r2SCAN meta-GGA run on low-density a-InGaZnO4 (5.53 g/cm³) with interstitial F, charge -1, as a fluoride ion, with F bonded to Zn at 1.99 Å, In at 2.22 Å, Zn at 2.25 Å, In at 2.52 Å (remark: a learned potential made the glass) finished: highest harmonic vibrational frequency of the defect atoms (host fixed) = 416 cm^-1, net atomic charge of that F from Bader analysis = -0.80 e